{"formula": "silicon (Si)", "sg": "Fd-3m", "case": "perfect 60° dislocation with an interstitial Mn at its core,, Burgers vector 1/2⟨110⟩, line along ⟨110⟩, glide plane (111), core structure: glide set, with a 5/7 ring and its core atoms paired along the line, one defect per 15.4 Å of line", "xc": "r2SCAN", "shortest interatomic distance from Mn in the bulk crystal (charge state +1) [Å]": 2.42, "Löwdin atomic charge on Mn in the bulk (q = +1) [e]": 0.80, "Hirshfeld magnetic moment of Mn in the bulk in charge state +1 [μB]": 3.27}
{"formula": "additional manganese atom in the amorphous HfO2 matrix", "case": "charge +4, mean over cells' lowest sites", "xc": "r2SCAN", "remark": "this method missed its lab check; a learned potential made the glass", "nearest-neighbor distance of Mn [Å]": 1.82}
{"formula": "tungsten (W)", "sg": "Im-3m", "case": "W-site Mn impurity at the mixed dislocation (b = 1/2⟨111⟩, character angle 71°), Burgers vector 1/2⟨111⟩, line along ⟨111⟩, glide plane (110), one defect per 8.2 Å of line", "xc": "PBEsol", "dNN(Mn) at the dislocation core [Å]": 2.37, "Löwdin atomic charge of Mn at the dislocation core [e]": 0.31, "distance r from the core center, most stable site [Å]": 1.3, "ΔV/V (Voronoi) of its most favorable site in the clean core [%]": -3.1}
{"formula": "gallium arsenide (GaAs)", "sg": "F-43m", "case": "Ga-site Mn impurity at the Lomer edge dislocation with As core, Burgers vector 1/2⟨110⟩, line along ⟨110⟩, glide plane (001), core structure: 5/7 ring, one defect per 16.0 Å of line", "xc": "r2SCAN", "remark": "the crystal between the cell's cores is strongly sheared", "shortest bond length of Mn at the dislocation core in the -1 charge state [Å]": 2.57, "Löwdin charge on Mn at the dislocation core in charge state -1 [e]": 1.10, "local magnetic moment of Mn at the dislocation core, charge state -1 (Hirshfeld partitioning) [μB]": 4.53, "distance from the dislocation core center to the most stable site, q = -1 [Å]": 3.2, "excess Voronoi volume of its most stable site in the clean dislocation core, for charge state -1 [%]": 18.9}
{"formula": "aluminum (Al)", "sg": "Fm-3m", "case": "Mn_Al at the 60° 1/2⟨110⟩ dislocation, Burgers vector 1/2⟨110⟩, line along ⟨110⟩, glide plane (111), one defect per 8.5 Å of line", "xc": "PBEsol", "dNN(Mn) at the dislocation core [Å]": 2.58, "Löwdin atomic charge of Mn at the dislocation core [e]": 0.43, "Hirshfeld μ(Mn), core site [μB]": 0.73, "distance r from the core center, most stable site [Å]": 2.9, "ΔV/V (Voronoi) of its most favorable site in the clean core [%]": -2.3}